{"compound": "ordered Ga₀.₅Al₀.₅P", "space_group": "P3m1, No. 156", "system": "-1% equibiaxial strain in (0001)", "method": "PET-MAD-S 1.6 (machine-learned potential)", "strain energy per atom [meV atom⁻¹]": 2.461, "mean in-plane stress σ_∥ (positive = tensile) [GPa]": -1.963}
{"compound": "orthorhombic dinickel silicide", "system": "-2.25% equibiaxial strain in (100)", "method": "PET-MAD-S 1.6 (machine-learned potential)", "strain energy per atom [meV atom⁻¹]": 11.80, "mean in-plane stress σ_∥ (positive = tensile) [GPa]": -7.279}
{"compound": "AgAlS₂ (silver thioaluminate)", "space_group": "P3m1, No. 156", "system": "under +1.5% shear between [1-100] and [0001]", "method": "r²SCAN", "strain energy per atom [meV atom⁻¹]": 0.279, "tangential stress [GPa]": 0.339}
{"compound": "Pd₂Cu₂Sn", "space_group": "C2/m, No. 12", "system": "+1% equibiaxial strain in (001)", "method": "PET-OMat-S (machine-learned potential)", "strain energy per atom [meV atom⁻¹]": 1.170, "mean in-plane stress σ_∥ (positive = tensile) [GPa]": 1.285}
{"compound": "PdS₂O₅", "space_group": "C2/c, No. 15", "system": "-1.2% equibiaxial strain in (010)", "method": "rev-vdW-DF2", "strain energy per atom [meV atom⁻¹]": 0.514, "mean in-plane stress σ_∥ (positive = tensile) [GPa]": -0.281}
{"compound": "Ag4Cd2SiGeS8", "space_group": "Pm", "system": "-2% biaxial strain in the (001) plane", "method": "SevenNet-0 (machine-learned potential)", "strain energy per atom [meV atom⁻¹]": 2.983, "mean in-plane stress σ_∥ (positive = tensile) [GPa]": -0.983}
{"compound": "Na₆CrFeSi₂C₂O₁₄", "space_group": "Pm, No. 6", "system": "under +0.75% shear between [010] and [100]", "method": "MACE-MPA-0 (machine-learned potential)", "remark": "not the ground state", "strain energy per atom [meV atom⁻¹]": 0.065, "tangential stress [GPa]": 0.231}
{"compound": "Bi3Se4", "space_group": "R-3m", "system": "-3% biaxial strain in the (0001) plane", "method": "rev-vdW-DF2", "remark": "doubtful", "strain energy per atom [meV atom⁻¹]": 9.499}
{"compound": "ZnHg4Se2Te3", "space_group": "I-4m2", "system": "+1% biaxial strain in the (001) plane, other dimensions held", "method": "SOGGA", "strain energy per atom [meV atom⁻¹]": 1.836, "mean in-plane stress σ_∥ (positive = tensile) [GPa]": 0.985}
{"compound": "SrNb₂O₆ (strontium metaniobate)", "space_group": "P-31m, No. 162", "system": "-2.4% equibiaxial strain in (0001)", "method": "r²SCAN", "remark": "doubtful: two programs disagree under PBEsol", "strain energy per atom [meV atom⁻¹]": 17.03}
{"compound": "Ga₂Te₅ (digallium pentatelluride)", "space_group": "I4/m, No. 87", "system": "under +3.38% shear between [001] and [100]", "method": "PET-OMat-S (machine-learned potential)", "strain energy per atom [meV atom⁻¹]": 1.846, "tangential stress [GPa]": 0.409}
{"compound": "ordered W₀.₇₅Mo₀.₂₅O₃", "space_group": "I4mm, No. 107", "system": "(110)-plane biaxial strain: +2%, cell clamped out of plane", "method": "r²SCAN", "strain energy per atom [meV atom⁻¹]": 10.12, "mean in-plane stress σ_∥ (positive = tensile) [GPa]": 5.900}
{"compound": "Bi₂O₂Se (bismuth oxyselenide)", "space_group": "I4/mmm, No. 139", "system": "-1.6% strain applied along the [100] axis", "method": "PET-OMat-S (machine-learned potential)", "strain energy per atom [meV atom⁻¹]": 1.843, "applied uniaxial stress (σ > 0 for tension) [GPa]": -1.758}
{"compound": "ordered Ga₀.₈Al₀.₂As₀.₆Sb₀.₄", "space_group": "Imm2, No. 44", "system": "+0.75% equibiaxial strain in (100)", "method": "GGA-PBEsol", "strain energy per atom [meV atom⁻¹]": 1.038, "mean in-plane stress σ_∥ (positive = tensile) [GPa]": 0.971}
{"compound": "ordered AgGe₀.₅Si₀.₅Te₂", "space_group": "Fmm2, No. 42", "system": "-2% strain applied along the [001] axis", "method": "PET-OMat-S (machine-learned potential)", "strain energy per atom [meV atom⁻¹]": 0.738, "applied uniaxial stress (σ > 0 for tension) [GPa]": -0.366}
{"compound": "URuB4", "space_group": "Cmmm", "system": "+3% uniaxial strain along [001], other dimensions held", "method": "MACE-MPA-0 (machine-learned potential)", "strain energy per atom [meV atom⁻¹]": 12.76, "applied uniaxial stress (σ > 0 for tension) [GPa]": 13.78}